DFT results

crystal & system & functional & remark & areal density of contacts from the film's Hf to the electrode's Rh [per nm²] & shortest length of contacts from the film's Hf to the electrode's Rh [Å] & mean length of contacts from the film's Hf to the electrode's Rh [Å] \\
\hline
polar orthorhombic Hf$_{0.5}$Zr$_{0.5}$O$_2$(111) thin film (space group Pca2_1) with rhodium (111) top and bottom electrodes shorted together & 6 cation planes thick, ordered alloy, fcc Rh strained to fit the film, abrupt single-domain model, polarization counted from cubic fluorite, with 1/2 N added for each outermost cation at its top interface, polarized toward the top interface, at the interface that the polarization points away from & r²SCAN+rVV10 & not checked against measurements & 15.5 & 2.96 & 3.39 \\